{"formula": "surface decomposition of CH3N(CH3)CH2CHN(CH2)CH3* to CH3N(CH3)CH2CHN(CH2)CH2* + H* on the Si termination of NiSi2(111)", "xc": "rev-vdW-DF2", "remark": "not checked against measurements", "reaction energy (each species adsorbed separately) [eV]": -0.32}
{"formula": "amorphous oxide of Ga and Zn in the atomic ratio 2:1", "case": "Ga atom (bonded to 4 O; 3.72 Å from the defect) at an O vacancy holding one H (charge +1; as H on metal; the missing O was bonded to 2 Ga and 1 Zn; nearest metals Ga at 1.8 Å, Zn at 2.2 Å, Ga at 2.8 Å, Ga at 3.1 Å and Ga at 3.3 Å)", "xc": "HSE06 on r2SCAN geometries", "remark": "such values missed their lab check; a learned potential made the glass; the sign means little, as η is near 1", "quadrupole coupling C_Q of ⁷¹Ga [MHz]": 22.1}
{"formula": "bare TiN(100)", "case": "reaction MoOF4 → MoOF3* + F* at a full inhibitor layer of acetic acid (bound by AcOH → C2H3O2* + ½ H2; 5.6 per nm²), less one molecule per cell,, 1.78 nm² cell, gas at 10 Pa", "xc": "transition-state theory on rev-vdW-DF2//r2SCAN+rVV10", "remark": "not checked against measurements; the product can fall back, so it assumes a further step that takes 1 s; with estimated vibrations", "log10 of the net rate per site in s⁻¹, ignoring competing reactions (250 °C)": -6.1, "log10 of the net rate per site in s⁻¹, ignoring competing reactions (400 °C)": -4.7, "log10 of the net rate per site in s⁻¹, ignoring competing reactions (550 °C)": -3.8}
{"formula": "wurtzite AlN with Yb on 8.33% of the cation sites", "case": "stress-free, one quasi-random Al44Yb4N48 cell", "xc": "DFT (PBEsol)", "remark": "not checked against measurements", "lattice constant a [Å]": 3.168, "lattice constant c [Å]": 5.018}
{"formula": "Ti replacing Al at the 180° (11-20) DW in wurtzite-phase AlN", "case": "a-plane (armchair) inversion domain boundary, q = +1, one defect in every 107 Å² of boundary, no bowing during motion", "xc": "PBEsol on r2SCAN+rVV10 geometries", "remark": "not checked against measurements; uncorrected for its images' field, which can attract the wall", "barrier for the wall to step through the defect (easier direction) [eV]": 1.650, "barrier for the wall to step through the defect (harder direction) [eV]": 1.650, "highest overall climb for the wall to pass the defect (easier direction) [eV]": 1.968, "highest overall climb for the wall to pass the defect (harder direction) [eV]": 1.968}
{"formula": "amorphous InGaZnO4 (cooled at 3 K/ps)", "case": "Ga atom (bonded to 5 O at 1.84 to 2.12 Å), defect-free, quenched sample 1", "xc": "HSE06 on r2SCAN geometries", "remark": "such values missed their lab check; a learned potential made the glass", "quadrupole coupling C_Q of ⁷¹Ga [MHz]": -13.5}
{"formula": "polar orthorhombic (Pca21) Hf0.5Zr0.5O2 with Dy on 18.8% of the cation sites and compensating vacancies on 4.69% of the O sites", "case": "stress-free, one quasi-random Hf13Zr13Dy6O61 cell, single domain, axis 1 the long one and 3 along the polarization as counted from fluorite", "xc": "DFT-LDA", "remark": "not checked against measurements; the polar phase is strongly distorted; a more distorted form of the stress-free polar phase is lower; uncertain, as one strain is very soft; functionals disagree widely", "piezoelectric constant d33 [pm/V]": -2.5}
{"formula": "monoclinic P21/c phase of Hf0.5Zr0.5O2 with 3.12% uncompensated vacancies on the O sublattice", "case": "zero external stress, random alloy modelled by one Hf16Zr16O62 SQS", "xc": "DFT (PBEsol)", "remark": "not checked against measurements", "shortest edge of the pseudocubic cell [Å]": 5.102, "middle edge of the pseudocubic cell [Å]": 5.200, "longest edge of the pseudocubic cell [Å]": 5.258}